Computed values

Ta [Im-3m], Fe substituting for Ta, 1 in 32 by PBE → electronic density of states near the Fermi level (within about 0.4 eV) 1.207 states/eV per atom
ordered Si0.5Sn0.5 [R3m], Bi_{Sn} defect (site 4 of 5), 5% Bi doping by PBE (remark: doubtful) → electronic density of states near the Fermi level (within about 0.4 eV) 0.154 states/eV per atom
B2 Co1 Fe3 [Fmm2] by PBE → electronic density of states near the Fermi level (within about 0.4 eV) 0.793 states/eV per atom, spin polarization P close to the Fermi level -19.75 %, maximum local spin moment 1.932 Bohr magnetons
Ag1 Au3 [C2/m], neutral V_{Ag} defect, supercell of 36 atoms by PBEsol → electronic density of states near the Fermi level (within about 0.4 eV) 0.295 states/eV per atom
FeSb3 skutterudite by r²SCAN → electronic density of states near the Fermi level (within about 0.4 eV) 0.446 states/eV per atom, spin polarization P close to the Fermi level -78.95 %, maximum local spin moment 1.278 Bohr magnetons
Ba3HfNb2O9 [P4/mmm], neutral Ba vacancy (site 2 of 2), 30-atom cell by vdW-DF-C09 (remark: doubtful: the average over energy may be far from the value at the Fermi level itself, and can even change the other way) → electronic density of states near the Fermi level (within about 0.4 eV) 0.168 states/eV per atom
Al2 Ni1 Ru1 [P4/mmm] by LDA (VWN) → electronic density of states near the Fermi level (within about 0.4 eV) 0.272 states/eV per atom
Au1 Cu1 Ni4 Sn2 [R-3m] by LDA → electronic density of states near the Fermi level (within about 0.4 eV) 0.554 states/eV per atom
skutterudite LaOs4P12, Te_{P} defect, 1 in every 24 substituted by PBEsol (remark: doubtful) → electronic density of states near the Fermi level (within about 0.4 eV) 0.129 states/eV per atom
Ge4 Pb3 Si1 Sn8 [P3m1] by r²SCAN → electronic density of states near the Fermi level (within about 0.4 eV) 0.176 states/eV per atom, formation energy referenced to the P3m1 phases of Sn2GeSi and Sn2GePb -4.784 meV/atom
Pt1 S1 Te1 [P3m1], neutral Pt_{S} defect, supercell of 27 atoms by optB88-vdW → electronic density of states near the Fermi level (within about 0.4 eV) 0.249 states/eV per atom
Nb1 S3 Se1 W1 [P3m1], neutral Se_{S} defect (site 1 of 3), supercell of 24 atoms by GFN1-xTB (tight binding) → electronic density of states near the Fermi level (within about 0.4 eV) 0.533 states/eV per atom